Calculated properties

## ordered In₀.₇₅Al₀.₂₅Sb [P4̄3m, no. 215], interstitial Sb
r²SCAN+rVV10 with HSE06 band edges results
transition level above valence band (+1/0): 0.48 eV
transition level below conduction band (+1/0): 0.35 eV
transition level above valence band (0/-1): 0.79 eV
transition level below conduction band (0/-1): 0.04 eV

## tetragonal ZrSrO₃ [I4/mcm, no. 140], Fe-on-Zr substitution
r²SCAN with HSE06 band edges results
remark: further charges may be stable; The perfect crystal gains by a distortion that a defect or a carrier set off in another calculation, so it is probably unstable at 0 K, and these numbers are for the undistorted form
transition level above valence band (+2/+1): 0.86 eV
transition level below conduction band (+2/+1): 4.36 eV
transition level above valence band (+1/0): 1.79 eV
transition level below conduction band (+1/0): 3.43 eV
transition level above valence band (0/-1): 1.95 eV
transition level below conduction band (0/-1): 3.27 eV